First-principles data

DD-PBE0 on HSE06 geometries predicts that Au on Si's site in zinc-blende SiGe (F-43m) (an ordered alloy, charge +1, spin 1, about C1 symmetry, nucleus: Ge with 3 Si at 2.38 to 2.42 Å and 1 Au at 2.50 Å, 2.5 Å from the atom with the most spin) (remark: the ground state is unsure; the isotropic part lacks core polarization) has an isotropic ⁷³Ge hyperfine constant of -9.47 MHz and a ⁷³Ge anisotropic hf coupling A$_{aniso}$ (A∥ = A$_{iso}$ + 2A_aniso) of -4.20 MHz.

HISS gives the N interstitial in monoclinic zirconium dioxide (#14) (net magnetization 1 μB (q = +4), 0 μB (q = +3), metastable geometry for q = +3) (remark: one charge is never the lowest (negative U); such values missed their lab check) a vertical emission energy for radiative electron capture at charge state +4 of 2.83 eV.

LAK on r²SCAN geometries gives an H atom (neighbours In at 1.91 Å (which has 5 O), In at 1.94 Å (5 O); nearest O at 2.67 and 2.80 Å) at interstitial H (charge -1; as H on metal; nearest metals In at 1.9 Å, In at 1.9 Å, In at 3.2 Å, In at 3.2 Å and In at 3.5 Å) in amorphous In-Zn oxide (In:Zn = 5:1) (remark: such values missed their lab check, which had only other elements; a learned potential made the glass; usually not the lowest form at this charge; includes a lasting rearrangement of the glass) a ²H quadrupolar coupling constant (C_Q) of 0.059 MHz and an asymmetry parameter η of the electric field gradient tensor of 0.17.

r²SCAN+rVV10 gives a rearranged form of hydroxylated tetragonal SrTiO3(001), SrO-ended, with OH that bridge two Sr and lattice OH, after replacing 6.6 OH per nm² by F (1.21 nm² cell) an avg. Bader partial charge prior to modification, surface Ti binding 1 added F of 2.33 e, a mean Bader charge of surface Ti bonded to 1 added F, after modification of 2.32 e, a mean Ti–O back-bond length before modification, for back bonds that stay intact, surface Ti bonded to 1 of the added F of 1.930 angstrom and a d$_{bb}$(Ti–O), mean over intact back bonds, after modification, surface Ti bonded to 1 added F of 1.928 angstrom.

r²SCAN+rVV10 predicts that monolayer GaSe-type InS on a polar monolayer of α-In2Se3-type In2S3 (1×1 on 1×1 cells, the polar layer strained to fit, the polar layer's dipole away from GaSe-type InS, which lies on its sixfold side) (remark: not checked against measurements) has a binding energy between the layers of 15.51 meV Å⁻², a vertical distance between the nearest atomic planes of adjacent layers of 2.980 angstrom, a V(top vacuum) − V(bottom vacuum) of -1.585 V and an electron transfer from the polar layer to GaSe-type InS of -1.35 ×10¹² cm⁻².

RPBE on r²SCAN geometries predicts that dissolved Sb in Ir (Fm-3m) (remark: the same calculation in r2SCAN missed its lab check on differences between solutes) has a Q$_{vac}$ (equilibrium, from the most stable site) of 3.40 eV.

HSE06 ΔSCF on r²SCAN+rVV10 geometries predicts that a surface Ga atom (bonded to 5 O, and to F of the adsorbate; 1.6 Å below the adsorbate-free surface's top heavy atom) beside reacted NF3 (split into NO (with O from the slab, with no bond to the surface) and 3 × F (on Ga)) on clean β-Ga$_{2}$O$_{3}$(010) surface (surface coverage 0.73 nm⁻²) (remark: its lab check passed, but had no case like this; the surface is metastable, as it has a lower form; other products may be lower) has a gallium 2p3/2 core-electron binding energy shift (ΔCEBE) from the same level in the substrate of 0.57 eV.

r²SCAN+rVV10 predicts that Cl-substituted hydroxylated MgO(111) (13.1 bridging OH/nm² before substitution, 13.1 OH/nm² replaced) (simulation cell with a 0.92 nm² cross-section parallel to the surface) (remark: a rebuilt layer, which a real surface needn't reach) has a mean net atomic charge (Bader) of added Cl with 2 Mg neighbours of -0.86 e and a mean Cl-Mg bond length for added chlorine bonded to 2 Mg of 2.389 angstrom.